Computed values

crystal; case; theory; remark; result
clean (110) surface of copper; "Si atom (in C3H9Si; bonded to 3 C, and to 2 Cu of the surface) of the adsorbed product of the step SiMe3(NMe2) → SiMe3* + NMe2*, at a coverage of 0.93/nm²"; RPBE ΔSCF on r²SCAN+rVV10 geometries; "not checked against measurements; the product may have lower forms"; core-level Si 2p3/2 binding-energy shift (relative to Si bonded to N and 3 C in gaseous SiMe3(NMe2), after adding the adsorbate-free surface's work function) -2.10 eV
a-HfO₂ functionalized with OH at 6.7 groups/nm²; Si atom (bonded to F and 3 C) of intact adsorbed SiMe3F, at a coverage of 0.84/nm²; PBEsol ΔSCF on r²SCAN+rVV10 geometries; "not checked against measurements; one small patch, and a learned potential made the glass"; core-level Si 2p3/2 binding-energy shift (relative to Si bonded to F and 3 C in gaseous SiMe3F) -0.54 eV
AlN(0001) with three OH and one H₂O per four outermost Al atoms, one on each; "Si atom (in ClH2Si; bonded to 2 H and Cl, and to O of the surface) of reacted SiH2Cl2 (split into ClH2Si (on O) and Cl (with no bond to the surface)), at a coverage of 1.00/nm²"; r²SCAN ΔSCF on r²SCAN+rVV10 geometries; "not checked against measurements; the slab has an unscreened polarization field; the surface is metastable, as it has a lower form; other products may be lower"; "core-level Si 2p3/2 binding-energy shift (relative to Si bonded to 2 H and 2 Cl in gaseous SiH2Cl2) -2.46 eV; initial-state part of the Si 2p3/2 shift (relative to Si bonded to 2 H and 2 Cl in gaseous SiH2Cl2) -1.42 eV; final-state (screening) part of the Si 2p3/2 shift (relative to Si bonded to 2 H and 2 Cl in gaseous SiH2Cl2) -1.04 eV"
pristine (010) facet of β-phase Ga₂O₃; "Si atom (in C6H16NSi; bonded to 2 H and N, and to 2 O of the surface) of reacted SiH3(NiPr2) (split into C6H16NSi (on Ga and O) and H (on Ga)), at a coverage of 0.73/nm²"; PBEsol ΔSCF on r²SCAN+rVV10 geometries; "not checked against measurements; the surface is metastable, as it has a lower form; other products may be lower"; core-level Si 2p3/2 binding-energy shift (relative to Si bonded to 3 H and N in gaseous SiH3(NiPr2)) 1.38 eV